First-principles data

B2 ScAl (Pm-3m), +3% biaxial strain in the (111) plane by GGA-PBEsol -> density of states within about 0.2 eV of the Fermi energy 0.450 states/eV per atom, average vF 4.488 10⁵ m/s, strain energy per atom 21.11 meV per atom, average in-plane normal stress (+ tensile, − compressive) 5.702 GPa
Lu8Te (P-62m) by r²SCAN -> density of states within about 0.2 eV of the Fermi energy 0.835 states/eV per atom
TaCuAl2 (I4/mmm), on the lattice of TaTiAl2 by GGA-PBE -> density of states within about 0.2 eV of the Fermi energy 1.218 states/eV per atom, average vF 2.609 10⁵ m/s
VMoGeSi3 (Amm2), at 4.5 GPa by GGA-PBEsol -> density of states within about 0.2 eV of the Fermi energy 0.359 states/eV per atom
PtIrSi (F-43m), on the lattice of PtNiSi by r²SCAN -> density of states within about 0.2 eV of the Fermi energy 0.623 states/eV per atom, average vF 4.025 10⁵ m/s
Na2CoNiO4 (P-3m1), -0.8% biaxial strain in the (0001) plane by GGA-PBEsol -> density of states within about 0.2 eV of the Fermi energy 0.391 states/eV per atom, spin polarisation in the vicinity of the Fermi level 78.97 %, maximum spin magnetic moment on a single atom 0.734 μ_B, strain energy per atom 1.444 meV per atom, average in-plane normal stress (+ tensile, − compressive) -2.716 GPa
AuAl4 (Ccce) by RPBE -> density of states within about 0.2 eV of the Fermi energy 0.331 states/eV per atom
Mg2Co3Ni3C2 (P4mm) by DFT-LDA -> density of states within about 0.2 eV of the Fermi energy 0.675 states/eV per atom